crystal & case & method & remark & result \\
\hline
gas-phase oxidative addition of SiH2Cl2 to Co(CO)3 to form CoH(SiHCl2)(CO)3 & - & ωB97X-D3(BJ) & the bond is only partly broken in the product & Si-H distance (broken bond, in the product) 1.82 Å; Si-H Mayer bond order (broken bond, in the product) 0.41; Co-Si distance (new bond in the product) 2.24 Å; Co-Si Mayer bond order (new bond in the product) 0.76; Co-H distance (new bond in the product) 1.53 Å; Co-H Mayer bond order (new bond in the product) 0.52 \\
first transition state in the aqueous cleavage of the Si-H bond of Si(GeH3)3-H (a cluster model of SiGe) by F⁻ & 3 further explicit waters, etchant at 1 mol/L, associative path; at this point: Si-F forms & B3LYP-D4/C-PCM & - & Si-H distance (bond to the leaving group) 1.483 Å; magnitude of the imaginary frequency 97 cm-1; Si-F distance (forming bond) 2.253 Å; angle between the forming bond and the bond to the leaving group 80 degrees \\